First-principles data

Compound, Case, Functional, Combined contribution of all calcium atoms to the net spin magnetisation [electrons], Combined contribution of all gallium atoms to the net spin magnetisation [electrons], Combined contribution of all oxygen atoms to the net spin magnetisation [electrons]
monoclinic Ga2O3, "complex formed by Ca incorporated on the Ga sublattice and a vacant Ga site, q = -1, S = 1/2, 4-fold and 6-fold coordinated Ga sites with mean O–Ga distances of 1.84 and 2.00 Å, approximate C1 symmetry", DD-PBE0 on HSE06 geometries, 0.00, 0.00, 1.00